First-principles data

HSE06 ΔSCF on r²SCAN+rVV10 geometries gives a surface Sn atom (bonded to F and 5 O; 1.9 Å below the surface's top heavy atom; one of 6 alike) of fluorinated rutile SnO2(110), with 4.7 terminal F and 4.7 bridging F per nm² (remark: its lab check passed, but had no case like this) a tin 3d5/2 core-electron binding energy shift (ΔCEBE) from the same level in the substrate of -0.10 eV. PBEsol ΔSCF on r²SCAN+rVV10 geometries gives a Sn atom (in C6H17N3Sn; bonded to 3 N, and to O of the surface) of the adsorbed product of the step O-Sn(NMe2)3* + H → O-Sn(NMe2)2(NMeCH2)* + H2 (earlier: Sn(NMe2)4 binds at O-H and loses NMe2 as HNMe2) on α-cristobalite SiO2(101) surface with 4.9 single silanol groups per nm² (coverage = 0.61/nm2) (remark: not checked against measurements; the product may have lower forms; less sure, as electrons probably drifted into a level that the hole pulls down) a core-level Sn 3d5/2 binding-energy shift (relative to Sn bonded to 4 N in gaseous Sn(NMe2)4) of 1.12 eV.